Calculations on a defect pair of an oxygen interstitial and an aluminum vacancy defect in zirconium trialuminide (I4/mmm, tetragonal) (vacancy on the 4e Al site, D023 structure) with PBEsol (remark: not checked against measurements) yield a formation energy above that of the most favorable O site, at the Al-rich extreme where the formation energy of a native defect falls to zero of 2.41 eV, a formation energy above that of the most favorable O site, at the Zr-rich extreme where the formation energy of a native defect falls to zero of 0.92 eV and an E_f − E_f,min for O sites at mid-range chemical potentials of 1.36 eV.